r2SCAN+D4 predicts that Bi3 Cl3 Mo1 O6 (space group C2/m) has a theoretical direct band gap of 2.58 eV.